Relaxed structures from a DFT study of interstitial Zn near the interface of amorphous HfO2 on amorphous In3GaZn2O8

They can include metastable forms and reference structures, such as a clean host or a free molecule. Learned potentials proposed many of the starting structures, and made any amorphous part.

A periodic cell (Ga10Hf40In30O160Zn21, charge +2), relaxed in r2SCAN:
261
Lattice="11 0 0 0 11 0 0 0 26.6804" pbc="T T T"
O 4.307 5.716 0.288
In 1.724 9.268 0.315
O 5.073 10.963 0.498
Ga 0.853 4.066 0.715
O 3.481 8.251 0.693
O 10.48 5.34 0.848
In 9.636 1.814 0.976
Zn 5.048 1.835 1.09
O 0.402 7.758 1.117
O 6.989 5.273 1.413
Zn 6.896 7.371 1.437
O 7.418 9.635 1.473
O 8.849 7.309 1.551
In 9.608 9.358 1.812
O 0.565 2.619 1.896
O 0.704 10.19 1.939
O 1.938 5.037 1.952
In 4.837 9.495 1.982
In 3.664 6.478 2.091
In 1.802 0.961 2.229
Zn 7.229 0.38 2.332
In 8.872 5.241 2.326
O 3.553 2.134 2.423
Ga 0.744 6.434 2.402
O 9.239 0.373 2.484
O 6.411 2.234 2.508
Zn 5.939 4.082 2.473
O 9.126 3.177 2.748
O 5.375 7.591 2.739
O 3.12 10.383 2.972
Zn 3.038 3.787 3.306
O 2.128 7.311 3.276
O 4.601 5.006 3.445
O 5.784 10.676 3.546
O 10.508 5.879 3.637
In 1.536 9.196 3.748
Zn 4.279 0.851 3.844
O 10.257 9.05 3.89
Zn 7.746 2.428 3.977
In 10.971 3.433 3.986
O 0.691 1.271 4.228
O 7.888 5.61 4.222
In 9.937 0.1 4.528
In 5.753 6.578 4.662
In 9.227 7.344 4.69
O 1.848 3.939 4.781
O 7.272 8.089 4.838
O 7.997 0.68 4.936
In 6.638 9.926 5.347
O 3.485 1.345 5.47
O 9.766 3.645 5.633
O 7.027 3.093 5.668
O 3.829 6.913 5.666
O 1.843 9.264 5.783
Ga 8.061 4.648 5.857
In 1.535 1.196 6.23
In 2.596 5.269 6.22
O 4.737 9.712 6.333
O 6.304 5.512 6.355
O 10.677 0.056 6.501
Ga 3.362 8.459 6.549
O 9.879 7.957 6.551
Ga 4.241 0.415 6.897
Zn 5.476 3.591 6.875
In 7.611 1.436 6.965
Zn 0.311 9.175 6.99
O 7.47 10.36 7.209
O 5.549 1.575 7.403
O 8.814 5.335 7.426
O 0.988 5.558 7.447
O 3.803 4.237 7.499
In 10.56 3.997 7.664
O 2.712 0.316 7.883
O 0.842 2.284 7.91
Ga 9.13 7.07 7.941
O 9.068 2.339 8.074
Zn 6.349 6.074 8.166
O 2.851 8.098 8.286
In 10.301 0.593 8.552
O 7.52 7.57 8.742
O 6.32 4.094 8.787
O 0.483 9.78 8.854
Zn 1.452 6.736 8.96
In 7.014 9.691 9.099
Zn 2.119 1.967 9.347
O 10.405 7.04 9.28
Zn 5.401 1.327 9.416
In 2.62 9.822 9.514
In 4.299 4.48 9.555
O 4.955 10.393 9.587
O 7.271 1.212 9.688
In 7.998 3.37 9.747
O 9.043 10.044 9.724
O 10.026 4.262 9.786
O 5.259 6.446 9.81
O 3.974 2.461 9.876
O 2.632 5.67 10.222
Ga 10.499 8.814 10.251
O 10.422 1.221 10.505
O 2.304 0.479 10.73
O 1.335 8.046 10.699
Ga 9.783 5.925 10.772
In 6.993 7.08 10.99
In 3.74 7.237 11.062
In 8.519 0.579 11.238
O 1.644 2.99 11.18
O 7.987 5.273 11.158
O 6.634 9.113 11.175
O 9.15 7.676 11.325
In 10.595 3.053 11.567
O 3.535 9.184 11.617
Ga 5.138 10.156 11.554
Zn 0.75 0.404 11.827
O 8.484 2.706 11.762
In 3.548 1.948 11.919
O 4.049 4.102 12.075
In 2.023 4.822 12.095
O 10.791 9.715 12.068
O 5.427 0.919 12.224
O 10.855 5.26 12.17
O 5.372 6.793 12.522
In 1.338 8.381 12.778
Zn 8.034 4.228 12.887
O 8.064 10.729 13.04
O 10.821 1.536 13.139
In 9.116 8.818 13.089
Ga 4.975 5.132 13.243
O 2.567 6.624 13.198
O 2.609 1.032 13.569
O 5.205 9.896 13.691
O 6.386 4.127 13.801
O 10.701 7.533 13.867
O 1.229 3.965 13.953
Zn 5.855 8.079 13.951
O 7.706 7.738 14.074
Hf 6.353 0.466 14.192
Hf 10.961 5.618 14.348
Zn 3.369 10.399 14.313
O 9.17 4.643 14.406
Zn 9.768 0.753 14.638
Hf 1.178 2.071 14.667
O 2.22 8.814 14.681
O 4.303 5.326 14.987
O 5.18 1.965 15.107
Hf 3.133 7.024 15.317
O 8.072 0.504 15.376
O 0.467 10.986 15.38
Zn 8.264 6.719 15.542
O 10.419 2.47 15.64
O 4.891 8.009 15.656
Hf 5.785 3.935 15.759
O 1.482 5.95 15.814
O 2.45 2.396 16.231
O 9.989 5.988 16.249
O 5.879 10.819 16.197
O 3.113 10.75 16.283
O 7.458 2.851 16.39
Hf 9.241 3.888 16.407
O 6.921 5.486 16.396
Hf 1.358 9.788 16.645
Hf 4.329 1.227 16.851
O 7.647 7.966 17.05
Hf 5.827 8.966 17.16
Hf 7.769 0.957 17.29
O 2.502 7.874 17.287
O 4.623 3.463 17.363
O 10.796 8.332 17.368
O 0.144 4.148 17.574
Hf 0.618 6.453 17.588
O 9.468 10.721 17.634
Hf 2.03 3.36 17.892
O 9.257 2.124 18.211
O 8.627 4.679 18.215
O 5.935 1.328 18.336
Hf 7.077 6.056 18.348
Hf 9.037 8.844 18.322
O 5.303 7.44 18.412
O 4.504 9.957 18.485
O 7.229 10.064 18.528
O 1.273 10.748 18.48
O 3.339 1.92 18.693
O 2.181 5.24 18.697
Hf 10.468 0.605 19.175
O 0.875 2.218 19.16
Hf 3.597 8.233 19.287
Hf 5.219 3.062 19.423
Hf 10.069 3.713 19.401
O 5.958 4.89 19.401
O 10.695 5.885 19.496
O 8.37 7.217 19.489
O 1.472 7.799 19.735
O 10.002 9.553 19.99
Hf 5.907 10.745 20.006
Hf 2.448 0.776 20.129
O 6.773 2.474 20.547
Hf 1.528 5.897 20.549
O 3.631 6.664 20.616
O 4.478 1.068 20.737
O 9.72 1.97 20.673
O 8.73 4.521 20.708
O 2.695 9.799 20.713
O 5.078 9.079 20.859
O 0.581 0.26 21.037
O 4.2 3.703 21.103
Hf 9.312 6.361 21.131
O 0.5 4.026 21.153
Hf 0.689 9.13 21.179
O 7.298 10.673 21.413
O 2.235 2.003 21.856
O 0.107 7.036 21.874
Hf 7.58 3.468 21.983
Hf 0.066 2.014 22.149
Hf 4.486 5.549 22.083
O 8.029 7.592 22.094
O 6.441 5.158 22.355
O 2.286 5.742 22.477
Hf 3.937 9.124 22.541
Hf 4.282 2.059 22.623
Zn 2.022 3.867 22.739
Hf 8.199 9.513 22.655
O 1.977 8.624 22.797
O 10.224 9.412 22.804
O 4.259 0.011 23.09
O 8.867 5.323 23.069
O 4.859 7.342 23.206
O 6.242 2.383 23.275
O 9.065 2.562 23.256
O 3.919 4.071 23.533
O 0.52 0.694 23.769
O 0.552 3.279 23.826
Hf 7.262 6.561 23.796
Hf 1.335 6.992 23.853
O 8.614 10.9 24.246
O 7.286 8.624 24.262
O 3.273 1.818 24.528
Hf 9.749 4.233 24.571
Hf 7.568 1.664 24.704
Hf 10.476 10.214 24.735
O 3.8 9.166 24.799
O 6.156 0.191 24.924
O 10.949 5.925 24.874
O 5.74 5.731 24.965
O 2.795 6.325 24.987
O 0.605 8.502 25.248
Hf 4.146 0.082 25.253
Hf 1.23 1.795 25.35
O 8.057 3.507 25.431
O 8.422 6.2 25.468
Hf 3.91 4.281 25.581
Hf 4.489 7.362 25.575
Hf 7.266 9.861 26.09
O 10.625 3.045 26.155
O 2.192 3.502 26.244
O 9.275 9.115 26.212
O 10.863 0.487 26.257
O 5.309 3.106 26.342
Zn 6.783 4.663 26.295
O 2.394 0.271 26.431
Hf 10.022 7.088 26.366
O 6.065 8.232 26.532
O 7.956 0.957 26.632

A periodic cell (Ga10Hf40In30O160Zn21), relaxed in r2SCAN:
261
Lattice="11 0 0 0 11 0 0 0 26.6804" pbc="T T T"
O 4.3 5.683 0.295
In 1.725 9.252 0.331
O 5.055 10.939 0.483
Ga 0.825 4.064 0.74
O 3.486 8.225 0.699
O 10.461 5.342 0.844
In 9.609 1.81 0.98
Zn 5.048 1.824 1.074
O 0.416 7.731 1.114
O 6.971 5.251 1.401
Zn 6.895 7.359 1.433
O 8.845 7.31 1.536
O 7.403 9.639 1.471
In 9.619 9.348 1.834
O 0.524 2.603 1.88
O 0.704 10.177 1.932
O 1.918 5.014 1.995
In 4.834 9.485 2.008
In 3.668 6.44 2.108
In 1.775 0.958 2.262
In 8.86 5.242 2.318
Zn 7.243 0.342 2.416
O 3.532 2.141 2.388
Ga 0.75 6.443 2.43
O 9.241 0.363 2.487
O 6.361 2.191 2.537
Zn 5.942 4.065 2.502
O 9.089 3.175 2.736
O 5.384 7.568 2.735
O 3.126 10.384 2.988
O 2.148 7.307 3.296
Zn 3.021 3.756 3.357
O 4.585 4.98 3.474
O 10.514 5.841 3.648
O 5.789 10.633 3.584
Zn 4.333 0.895 3.785
In 1.572 9.194 3.824
O 10.287 9.027 3.905
Zn 7.745 2.409 3.973
In 10.936 3.458 3.98
O 0.684 1.307 4.22
O 7.87 5.597 4.21
In 9.973 0.083 4.553
In 5.76 6.556 4.669
In 9.243 7.338 4.718
O 8.017 0.66 4.941
O 1.841 3.822 4.881
O 7.273 8.053 4.907
O 3.536 1.396 5.415
In 6.662 9.904 5.392
O 7.027 3.075 5.661
O 9.755 3.671 5.664
Ga 8.052 4.644 5.849
O 3.874 6.873 5.756
O 1.896 9.129 5.88
In 1.565 1.453 6.187
In 2.604 5.242 6.242
O 6.293 5.46 6.36
O 4.759 9.708 6.409
O 10.768 0.121 6.527
O 9.876 8.02 6.577
Ga 3.432 8.412 6.642
Ga 4.249 0.446 6.827
In 7.638 1.44 6.949
Zn 5.468 3.568 6.85
Zn 0.324 9.226 6.991
O 7.517 10.367 7.247
O 5.571 1.558 7.42
O 8.779 5.386 7.433
O 0.978 5.593 7.442
O 3.782 4.157 7.52
In 10.524 4.044 7.681
O 2.722 0.451 7.83
Ga 9.113 7.128 7.945
O 0.841 2.374 7.952
O 9.057 2.345 8.117
Zn 6.452 6.042 8.152
O 2.995 8.104 8.469
In 10.343 0.615 8.556
O 6.35 4.06 8.793
O 7.517 7.603 8.777
O 0.545 9.771 8.897
Zn 1.367 6.686 8.989
In 7.048 9.732 9.139
O 10.37 7.048 9.295
Zn 5.402 1.305 9.403
Zn 2.127 2.091 9.37
In 2.651 10.015 9.404
In 4.353 4.458 9.546
O 4.893 10.383 9.642
O 7.263 1.142 9.748
In 8.004 3.345 9.78
O 10.022 4.284 9.817
O 5.323 6.409 9.763
O 9.098 10.039 9.764
O 4.009 2.459 9.919
O 2.674 5.642 10.178
Ga 10.535 8.8 10.281
O 10.451 1.241 10.515
In 3.706 7.43 10.558
O 2.314 0.54 10.739
Ga 9.775 5.941 10.805
O 1.293 7.875 10.753
In 6.975 7.093 11.029
O 1.658 3.026 11.199
O 7.981 5.286 11.194
O 6.606 9.128 11.183
In 8.568 0.57 11.265
O 9.149 7.684 11.362
In 10.614 3.076 11.584
Ga 5.088 10.13 11.597
O 3.471 9.139 11.683
Zn 0.765 0.391 11.825
O 8.502 2.703 11.792
In 3.566 1.959 11.947
O 4.046 4.093 12.116
In 2.059 4.878 12.062
O 10.857 9.691 12.086
O 10.873 5.27 12.193
O 5.423 0.896 12.266
O 5.282 6.832 12.485
In 1.415 8.355 12.787
Zn 8.104 4.257 12.912
O 10.803 1.513 13.142
In 9.159 8.806 13.122
O 8.105 10.714 13.07
Ga 5.005 5.17 13.203
O 2.226 6.473 13.499
O 2.607 0.974 13.556
O 5.207 9.864 13.706
O 6.423 4.168 13.772
O 1.251 3.913 13.944
O 10.718 7.574 13.942
Zn 5.818 8.028 13.953
O 7.69 7.738 14.061
Hf 6.37 0.435 14.179
Zn 3.385 10.361 14.326
O 9.277 4.66 14.409
Hf 0.111 5.657 14.361
Zn 9.771 0.73 14.649
Hf 1.181 2.044 14.621
O 2.245 8.775 14.748
O 4.346 5.333 14.973
O 5.239 1.966 15.078
O 8.075 0.519 15.394
Hf 3.12 6.952 15.397
O 0.457 10.942 15.373
Zn 8.322 6.745 15.512
O 10.469 2.447 15.69
Hf 5.833 3.947 15.718
O 4.876 7.989 15.687
O 1.577 5.763 16.028
O 2.502 2.325 16.157
O 10.051 6.041 16.242
O 5.869 10.809 16.186
O 6.962 5.51 16.345
O 3.134 10.733 16.292
O 7.508 2.881 16.376
Hf 9.293 3.912 16.381
Hf 1.379 9.764 16.612
Hf 4.346 1.248 16.807
O 7.633 7.991 17.036
Hf 5.805 8.98 17.166
Hf 7.786 0.99 17.296
O 4.627 3.453 17.285
O 2.478 7.812 17.343
O 10.772 8.358 17.362
O 0.14 4.185 17.602
Hf 0.56 6.506 17.644
O 9.468 10.749 17.647
Hf 2.006 3.367 17.754
O 9.258 2.141 18.233
O 8.653 4.719 18.178
O 5.945 1.348 18.3
Hf 7.099 6.073 18.297
Hf 9.005 8.883 18.331
O 5.303 7.462 18.437
O 4.47 9.982 18.527
O 7.216 10.082 18.526
O 1.305 10.733 18.456
O 3.341 1.966 18.676
O 2.265 4.95 19.036
O 0.916 2.234 19.099
Hf 10.491 0.619 19.189
O 5.955 4.88 19.267
Hf 3.617 8.23 19.341
Hf 5.244 3.064 19.365
Hf 10.056 3.72 19.403
O 10.699 5.917 19.502
O 8.358 7.237 19.475
O 1.448 7.841 19.726
Hf 2.507 0.633 20.033
O 9.996 9.564 19.985
Hf 5.913 10.755 20.039
O 6.784 2.537 20.509
O 4.499 1.073 20.718
O 9.8 1.964 20.672
Zn 2.301 3.527 20.677
O 8.714 4.524 20.689
Hf 1.488 6.043 20.671
O 3.593 6.721 20.711
O 2.718 9.738 20.748
O 5.105 9.097 20.899
O 0.633 0.232 20.987
O 4.179 3.727 21.062
O 0.472 4.015 21.095
Hf 9.258 6.373 21.137
Hf 0.656 9.161 21.228
O 7.325 10.716 21.41
O 2.258 1.909 21.732
O 0.041 7.048 21.892
Hf 7.539 3.508 22.006
O 8.008 7.617 22.087
Hf 0.131 2.049 22.205
O 6.382 5.178 22.332
Hf 4.393 5.573 22.258
O 2.223 5.642 22.509
Hf 3.914 9.117 22.577
Hf 4.223 2.095 22.686
Hf 8.19 9.539 22.666
O 1.961 8.555 22.794
O 10.213 9.431 22.787
O 8.824 5.321 23.049
O 4.187 0.022 23.095
O 6.222 2.345 23.215
O 9.027 2.556 23.212
O 4.852 7.357 23.233
O 4.039 4.04 23.561
O 0.572 0.652 23.729
O 0.496 3.238 23.818
Hf 7.246 6.583 23.812
Hf 1.347 6.886 23.868
O 7.269 8.65 24.248
O 8.629 10.911 24.233
O 3.267 1.841 24.548
Hf 9.773 4.184 24.537
Hf 7.549 1.657 24.678
Hf 10.491 10.205 24.749
O 3.797 9.148 24.8
O 6.139 0.183 24.898
O 10.928 5.892 24.878
O 5.741 5.748 24.97
O 2.827 6.275 24.985
O 0.589 8.47 25.239
Hf 4.117 0.071 25.264
Hf 1.194 1.841 25.314
O 8.02 3.521 25.358
O 8.401 6.27 25.453
Hf 3.868 4.248 25.564
Hf 4.49 7.35 25.629
Hf 7.261 9.88 26.102
O 10.828 0.527 26.21
O 10.58 3.067 26.156
O 9.271 9.129 26.203
O 5.298 3.085 26.311
O 2.154 3.497 26.259
Zn 6.749 4.626 26.293
O 2.357 0.237 26.371
Hf 10.017 7.087 26.363
O 6.082 8.222 26.515
O 7.936 0.966 26.598

A periodic cell (Ga10Hf40In30O160Zn21, charge +1, net moment 1 μB), relaxed in r2SCAN:
261
Lattice="11 0 0 0 11 0 0 0 26.6804" pbc="T T T"
O 4.3 5.691 0.278
In 1.73 9.258 0.328
O 5.064 10.94 0.484
Ga 0.847 4.053 0.714
O 3.493 8.234 0.684
O 10.457 5.31 0.811
In 9.635 1.798 0.976
Zn 5.043 1.816 1.08
O 0.422 7.72 1.105
O 6.975 5.262 1.413
Zn 6.902 7.372 1.441
O 8.857 7.298 1.536
O 7.418 9.618 1.466
In 9.625 9.343 1.823
O 0.551 2.604 1.881
O 1.93 5.02 1.96
In 4.828 9.489 1.995
O 0.72 10.165 1.952
In 3.676 6.455 2.084
In 1.78 0.953 2.295
In 8.87 5.232 2.31
Zn 7.243 0.348 2.361
O 3.542 2.13 2.408
Ga 0.764 6.434 2.419
O 9.248 0.355 2.488
O 6.386 2.201 2.518
Zn 5.944 4.062 2.492
O 9.111 3.167 2.74
O 5.38 7.579 2.737
O 3.128 10.377 3.006
Zn 3.031 3.771 3.329
O 2.155 7.298 3.287
O 4.594 4.993 3.454
O 10.519 5.845 3.629
O 5.796 10.649 3.561
Zn 4.324 0.877 3.817
In 1.571 9.176 3.819
O 10.284 9.026 3.901
Zn 7.749 2.403 3.968
In 10.951 3.458 3.983
O 0.681 1.3 4.234
O 7.89 5.605 4.209
In 9.959 0.08 4.549
In 5.752 6.566 4.665
In 9.235 7.333 4.702
O 1.848 3.879 4.83
O 8.014 0.662 4.94
O 7.27 8.066 4.874
O 3.511 1.368 5.438
In 6.651 9.911 5.374
O 7.031 3.076 5.653
O 9.765 3.671 5.654
O 3.862 6.886 5.745
Ga 8.057 4.641 5.843
O 1.878 9.139 5.869
In 1.551 1.357 6.217
In 2.599 5.249 6.237
O 6.296 5.468 6.342
O 4.75 9.707 6.383
O 10.737 0.096 6.521
O 9.87 8.002 6.558
Ga 3.416 8.421 6.647
Ga 4.242 0.431 6.862
Zn 5.47 3.572 6.854
In 7.624 1.44 6.957
Zn 0.311 9.206 7.001
O 7.497 10.366 7.229
O 5.559 1.566 7.409
O 8.783 5.376 7.421
O 0.978 5.593 7.441
O 3.788 4.18 7.508
In 10.531 4.038 7.679
O 2.707 0.393 7.846
O 0.84 2.355 7.935
Ga 9.108 7.118 7.936
O 9.062 2.345 8.092
Zn 6.434 6.041 8.142
O 2.979 8.103 8.456
In 10.322 0.611 8.563
O 6.341 4.059 8.778
O 7.51 7.602 8.75
O 0.521 9.779 8.885
Zn 1.379 6.712 8.985
In 7.027 9.728 9.121
O 10.37 7.053 9.28
Zn 5.402 1.334 9.414
Zn 2.097 2.079 9.384
In 4.335 4.463 9.548
In 2.632 9.976 9.463
O 4.912 10.41 9.607
O 7.268 1.176 9.719
O 5.314 6.407 9.747
O 9.072 10.053 9.741
In 8.004 3.357 9.768
O 10.015 4.283 9.802
O 3.983 2.464 9.901
O 2.66 5.662 10.178
Ga 10.51 8.812 10.274
O 10.434 1.255 10.513
In 3.727 7.397 10.637
O 2.289 0.548 10.746
O 1.282 7.931 10.736
Ga 9.766 5.946 10.787
In 6.97 7.092 11.016
O 1.64 3.044 11.182
O 7.97 5.288 11.168
O 6.585 9.12 11.16
In 8.55 0.588 11.257
O 9.132 7.693 11.338
In 10.601 3.086 11.605
O 3.473 9.181 11.604
Ga 5.093 10.162 11.576
Zn 0.744 0.41 11.843
O 8.487 2.716 11.783
In 3.546 1.981 11.947
O 4.037 4.114 12.088
In 2.037 4.887 12.068
O 10.812 9.714 12.071
O 5.411 0.928 12.238
O 10.854 5.285 12.173
O 5.247 6.843 12.453
In 1.365 8.376 12.783
Zn 8.068 4.264 12.903
O 8.049 10.712 13.036
O 10.803 1.534 13.15
In 9.116 8.818 13.108
Ga 4.974 5.184 13.207
O 2.27 6.526 13.423
O 2.598 1.034 13.575
O 5.176 9.896 13.673
O 6.395 4.188 13.773
O 1.216 3.942 13.935
O 10.678 7.59 13.919
Zn 5.801 8.063 13.915
O 7.66 7.712 14.026
Hf 6.345 0.459 14.182
Zn 3.359 10.406 14.334
O 9.229 4.681 14.397
Hf 0.054 5.673 14.355
Zn 9.768 0.751 14.661
Hf 1.171 2.082 14.668
O 2.229 8.819 14.708
O 4.318 5.349 14.97
O 5.195 1.983 15.083
O 8.063 0.492 15.374
Hf 3.108 7.002 15.355
O 0.459 10.98 15.382
Zn 8.286 6.728 15.501
O 4.878 8.013 15.645
O 10.413 2.461 15.659
Hf 5.801 3.953 15.726
O 1.514 5.875 15.921
O 2.455 2.421 16.221
O 5.854 10.822 16.176
O 10.014 6.018 16.252
O 3.102 10.78 16.296
O 7.478 2.863 16.358
Hf 9.256 3.919 16.383
O 6.946 5.492 16.373
Hf 1.357 9.792 16.643
Hf 4.331 1.259 16.831
O 7.648 7.974 17.027
Hf 5.821 8.966 17.14
Hf 7.771 0.974 17.282
O 4.654 3.47 17.34
O 2.499 7.882 17.306
O 10.795 8.348 17.374
O 0.122 4.143 17.587
Hf 0.603 6.468 17.626
O 9.468 10.728 17.627
Hf 2.007 3.37 17.887
O 9.236 2.116 18.233
O 8.625 4.681 18.2
O 5.933 1.334 18.319
Hf 7.083 6.061 18.328
Hf 9.026 8.852 18.311
O 5.303 7.439 18.395
O 4.505 9.95 18.479
O 7.226 10.072 18.51
O 1.27 10.751 18.482
O 3.336 1.942 18.683
O 2.178 5.226 18.721
Hf 10.46 0.601 19.179
O 0.866 2.214 19.156
Hf 3.595 8.229 19.278
Hf 5.222 3.072 19.407
Hf 10.054 3.705 19.4
O 5.958 4.9 19.384
O 10.688 5.875 19.504
O 8.374 7.218 19.475
O 1.458 7.786 19.728
O 9.995 9.555 19.985
Hf 5.903 10.739 19.993
Hf 2.447 0.775 20.112
O 6.77 2.479 20.536
Hf 1.523 5.888 20.561
O 3.627 6.669 20.617
O 4.476 1.062 20.72
O 9.714 1.964 20.682
O 8.713 4.521 20.695
O 2.693 9.793 20.696
O 5.082 9.074 20.849
O 0.584 0.255 21.033
O 4.203 3.701 21.09
Hf 9.307 6.355 21.131
O 0.491 4.021 21.154
Hf 0.688 9.127 21.172
O 7.298 10.665 21.399
O 2.237 2 21.844
O 0.103 7.028 21.874
Hf 7.583 3.46 21.983
Hf 4.489 5.543 22.075
O 8.025 7.587 22.083
Hf 0.068 2.009 22.153
O 6.441 5.147 22.349
O 2.289 5.733 22.476
Hf 3.942 9.109 22.532
Hf 4.285 2.052 22.61
Hf 8.204 9.51 22.645
Zn 2.025 3.859 22.741
O 1.981 8.615 22.782
O 10.229 9.404 22.793
O 4.255 0.001 23.072
O 8.865 5.312 23.057
O 4.875 7.329 23.19
O 6.244 2.369 23.262
O 9.068 2.557 23.256
O 3.924 4.063 23.52
O 0.519 0.686 23.763
O 0.555 3.272 23.82
Hf 7.259 6.556 23.792
Hf 1.336 6.989 23.854
O 7.294 8.62 24.247
O 8.623 10.896 24.229
O 3.285 1.818 24.516
Hf 9.747 4.226 24.576
Hf 7.57 1.652 24.701
Hf 10.479 10.201 24.736
O 3.823 9.147 24.775
O 6.162 0.176 24.911
O 10.951 5.916 24.859
O 5.741 5.717 24.958
O 2.799 6.317 24.975
Hf 4.148 0.067 25.235
O 0.609 8.49 25.242
Hf 1.232 1.778 25.35
O 8.047 3.502 25.421
O 8.426 6.19 25.451
Hf 3.911 4.257 25.57
Hf 4.492 7.347 25.576
O 10.621 3.019 26.134
Hf 7.269 9.849 26.088
O 2.186 3.494 26.236
O 9.276 9.101 26.2
O 10.862 0.468 26.254
O 5.311 3.082 26.324
Zn 6.775 4.649 26.299
O 2.388 0.233 26.37
Hf 10.027 7.076 26.361
O 6.083 8.204 26.509
O 7.959 0.942 26.618
